Simulation summary

Formula & Symmetry & Functional & Calculated E$_g$ [eV] \\
\hline
WAl$_2$ & Fm$\bar{3}$m, cubic & HSE & 0.00 \\
RbB$_5$C & Pm, monoclinic & GW (G0W0@r2SCAN) & 2.20 \\
Na2SrSe2 & P-3m1 & HSE & 3.39 \\
Cs$_2$SCl$_5$ & P4/mmm, tetragonal & HSE & 1.65 \\